Q: What does SCAN give for TaW₄Mo₃ (#65) ([010] axis strained uniaxially by +2%)?
A: The DOS within ~0.2 eV of E_F is 0.429 states/eV per atom.

Q: What does DFT (PBEsol) give for SnSiGe₂ (#160) (-1% (101̄0) biaxial strain)?
A: The DOS within ~0.2 eV of E_F is 0.052 states/eV per atom, the strain-induced change in total energy is 2.193 meV/atom and the ⟨σ_∥⟩ (tension positive) is -1.366 GPa.